First-principles data

Within HSE06, Hf-site W paired with Hf-site Si (W(Hf)–Si(Hf)) in m-hafnium oxide (charge 0, spin 1, about C1 symmetry, nucleus: Si with 4 O at 1.65 to 1.72 Å, part of the defect, 3.65 Å from the atom with the most spin) (remark: the isotropic part lacks core polarization) is found to have a principal ²⁹Si hyperfine value (smallest in size) of -9.22 MHz, a principal ²⁹Si hyperfine value (middle in size) of -9.48 MHz and a principal ²⁹Si hyperfine value (largest in size) of -11.1 MHz.
Within r²SCAN, Sc on Mg's site next to a vacancy of Mg in MgO (Fm-3m) (in its lowest form at each charge) (remark: not checked against measurements) is found to have a lowest principal value of the elastic dipole (positive if it expands the crystal) (charge -1, Fermi level at the valence band top) of 4.7 eV, a middle principal value of the elastic dipole (positive if it expands the crystal) (charge -1, Fermi level at the valence band top) of 5.7 eV and a highest principal value of the elastic dipole (positive if it expands the crystal) (charge -1, Fermi level at the valence band top) of 6.2 eV.
Vacancy-mediated migration of Bi in Ta2C (tantalum hemicarbide) (No. 164) (substitutional on the Ta site, paired with V_Ta) was studied in r²SCAN, where its magnetic moment of Bi (in the lowest state) equals 0 μB, its relaxation volume (in the lowest state) equals 3.5 Å³, its shortest Bi-Ta distance (in the lowest state) equals 2.78 Å and its shortest Bi-C distance (in the lowest state) equals 3.00 Å.
Within HSE06, Al-site Rh (Rh(Al)) in luzonite Ga0.75Al0.25As (No. 215) (ordered structure, atoms exchanged with the bulk elements) (remark: a lower state may be missing; a hybrid suits this metal reservoir poorly; not checked against measurements) is found to have a formation energy with Fermi level at valence band top (charge +1) of 1.54 eV and a formation energy with Fermi level at valence band top (charge 0) of 2.08 eV.
Ga-site Cd paired with Ga-site B (Cd(Ga)–B(Ga)) in wurtzite gallium nitride (charge -1, C1 symmetry, local vibrational mode: the 5th highest of 7, in a phonon gap) was studied in r²SCAN (remark: its lab check passed, but had no case like this), where its harmonic wavenumber equals 469 cm-1 and its harmonic wavenumber (¹⁰B in place of ¹¹B at the defect's B) equals 474 cm-1.
Within one-shot HSE06 on r2SCAN+rVV10 orbitals and geometries, a free-standing Hf0.5Zr0.5O2 slab (parent phase: monoclinic P21/c, orientation: (-111), cation layers: 6) (Hf and Zr in alternate planes, with 2 H2O taken up on each face, doped with 2 N for O and 1 O vacancy per 44 Å² cell, dopants in the outermost cation layer at the face with the higher vacuum level before doping) (remark: not checked against measurements) is found to have a solution energy (taking up NH3 and giving off H2O) of 1.085 eV per N.
Cl on C's site next to Ti on Si's site in 4H-SiC (P63mc) (4H polytype, charge 0, spin 1/2, on the quasi-cubic site of C and the quasi-cubic site of Si, about Cs symmetry, nucleus: Si with 3 C at 1.82 to 1.84 Å and 1 Cl at 2.24 Å, 3.84 Å from the atom with the most spin, mean of 2 alike) was studied in HSE06 (remark: the ground state is unsure), where its net spin on the atom (in its Voronoi cell) equals 0.009 electrons, its net s spin on the atom (in its PAW sphere) equals 0.001 electrons, its net p spin on the atom (in its PAW sphere) equals 0.003 electrons and its net d spin on the atom (in its PAW sphere) equals 0.001 electrons.
the reaction SiH2I2* → SiHI2* + H* on Si-terminated IrSi(011) (axes b < a < c) precovered with 5.1 F per nm² (1.57 nm² cell) was studied in harmonic transition-state theory on optB88-vdW//rev-vdW-DF2 (remark: the same calculation in rev-vdW-DF2 missed its lab check on clean surfaces' barriers; it may split as it lands; the saddle is mainly another motion than the bond's breaking), where its log10 of the forward rate constant in s⁻¹ (200 °C) equals 11.1, its log10 of the forward rate constant in s⁻¹ (300 °C) equals 11.3 and its log10 of the forward rate constant in s⁻¹ (400 °C) equals 11.4.
A Ga atom (bonded to 4 O; 3.79 Å from the defect) at an O vacancy holding one H (charge +1; as H on metal; the missing O was bonded to 1 Ga and 3 Zn; nearest metals Ga at 1.7 Å, Zn at 2.0 Å, Zn at 2.3 Å, Zn at 2.4 Å and Zn at 3.4 Å) in a-Ga-Zn-O (cation ratio Ga:Zn = 1:5) was studied in r²SCAN (remark: not checked against measurements; a learned potential made the glass; without the cell's charged background, about 0.2 eV higher per unit of positive charge; with the core hole its sign may differ), where its initial-state Ga 1s binding-energy shift (relative to its element's mean in the defect-free film) equals -0.04 eV and its initial-state Ga 1s binding-energy shift (relative to the same atom without the defect) equals 0.04 eV.
Within harmonic transition-state theory on rev-vdW-DF2, the reaction AlH3(N(CH3)3)* → AlH2(N(CH3)3)* + H* on Mo(110) precovered with 2.3 acac per nm² (1.75 nm² cell, acac: acetylacetonate) (remark: this method missed its lab check on clean surfaces' barriers; it may split as it lands; the layer has a lower arrangement that the search missed; may be too fast, as any rise to the separated fragments isn't counted) is found to have a log10 of the forward rate constant in s⁻¹ (200 °C) of 13.0, a log10 of the forward rate constant in s⁻¹ (300 °C) of 13.1 and a log10 of the forward rate constant in s⁻¹ (400 °C) of 13.1.
Within r2SCAN+rVV10, the W_2 cluster on α-cristobalite SiO2(101) (4.9 Si-H/nm²) (lowest-lying isomer found, unreacted with the support) (remark: this method missed its lab check; rests on an intact structure that is metastable against reacting with the surface) is found to have a binding energy per atom against isolated adatoms (positive if bound) of 1.90 eV, an energy to detach one atom as an isolated adatom of 3.79 eV, an energy per atom relative to the bulk metal of 6.04 eV and a binding energy per atom against free atoms (positive if bound) of 2.32 eV.
Within rev-vdW-DF2, an antiparallel bilayer of CdI2-type ZnCl2 on PtS2 sliding from AbC AcB to AbC BaC stacking (atomic planes listed from the bottom, A/B/C for anions, layers strained to share one in-plane unit cell) (remark: not checked against measurements) is found to have a lattice constant of 3.548 Å, a change in the electrostatic potential step (vacuum above minus below) of -77.7 mV, a switchable 2D polarization (half the magnitude of the change in the vertical dipole per area) of 0.344 pC/m and a peak interlayer shear stress (out of AbC AcB stacking) of 292 MPa.
Within r2SCAN ΔSCF, the O atom (of those within 4 Å) whose 1s level changes most at an O vacancy (charge 0) in amorphous In-Zn oxide (In:Zn = 5:1) (remark: not checked against measurements; a learned potential made the glass; most sites may ionize in a larger cell; some sites aren't minima in HSE06; some sites include a lasting rearrangement of the glass) is found to have a core-level O 1s binding-energy shift (relative to its element's mean in the defect-free film, mean over the 8 sites where it's bonded to 3 In and 1 Zn) of 0.30 eV and a core-level O 1s binding-energy shift (relative to its element's mean in the defect-free film, mean over the 4 sites where it's bonded to 4 In) of 0.21 eV.
Within HSE06, La-site Co (Co(La)) in hexagonal lanthanum oxide (No. 164) (charge -1, spin 3/2, about C3v symmetry, nucleus: O with 1 Co at 2.00 Å and 3 La at 2.43 to 2.49 Å, 2.0 Å from the atom with the most spin, mean of 3 alike) is found to have a net p spin on the atom (in its PAW sphere) of 0.042 electrons.
Within PBEsol ΔSCF on r2SCAN+rVV10 geometries, a surface Ti atom (bonded to 5 O, and to N of the adsorbate; 0.9 Å below the adsorbate-free surface's top heavy atom) beside reacted Hf(NMe2)4 (split into C6H18HfN3 (on O and Ti) and C2H6N (on Ti)) on bare rutile-phase TiO2 (110) substrate (surface coverage 0.87 nm⁻²) (remark: its lab check passed, but had no case like this; its calibration, in a metal, may not carry over; other products may be lower; less sure, as electrons probably drifted into a level that the hole pulls down; less sure for a transition metal in a compound) is found to have a core-level Ti 2p3/2 binding energy (from the vacuum level of the adsorbate-free surface, calibrated to one measured line) of 463.03 eV.
Within r2SCAN-D4//ωB97X-D3(BJ), the gas-phase reaction MoF6 + Si(NH2)4 → Mo(NHSi(NH2)3)F5 + HF (second reactant: a molecular model of an amino group; surface modeled: silicon nitride) (remark: not checked against measurements; the new group bends back onto the metal, which a surface may not allow) is found to have a reaction enthalpy at 298 K of 14.0 kJ/mol.